Calculations on triclinic Ca7Mn8Si17O48 (P1) with r2SCAN+U yield a formation energy of -2.96 eV atom⁻¹.

With the study of a defect (r2SCAN, against HSE06's band edges), we obtain for the Cu interstitial (Cu_i) in C-type aluminum metaphosphate (Cc) a defect formation energy for a midgap Fermi level, minimized over the allowed atomic chemical potentials of 2.23 eV and an E_f(Cu_i) at E_F = E_VBM + E_g/2 with μ_Cu at its elemental value of 2.23 eV.

Calculations on wollastonite (CaSiO3) (P-1) with HSE yield a computed E_g (direct) of 6.84 eV.

Calculations on monoclinic Li6ZnGeSi2Te2Se8 (P21) with r2SCAN+rVV10 yield a computed energy gap of 2.04 eV.

With r2SCAN+rVV10, we obtain for orthorhombic Pd4Pt2Au3Bi (Imm2) a cell volume per atom of 16.4 Å^3/atom.

Calculations on trigonal Fe3Al2O2N (P-3m1) with r²SCAN (remark: the magnetic order is undecided) yield a maximum atomic magnetic moment μ_max of 2.93 Bohr magnetons, a magnetisation μ_0M of 1.27 T, a Fermi-level spin polarization magnitude of 60 % and a lowest energy among non-FM spin configurations, referenced to FM of 0.0 meV per magnetic atom.

Calculations on K2BeH4 (Pnma) with r²SCAN yield a formation energy of -0.38 eV atom⁻¹.

With a learned potential, on a structure that the potential relaxed and DFT didn't, we obtain for Ti4TaW3Tl2 (P4mm) a MLIP-relaxed volume (no DFT relaxation) of 18.07 Å^3/atom, an energy of formation ΔE_f from a machine-learned interatomic potential at the geometry optimized with that potential rather than DFT of 0.088 eV atom⁻¹ and a ΔE_MLIP vs. competing phases (MLIP-relaxed, not DFT-relaxed) of 183 meV/atom.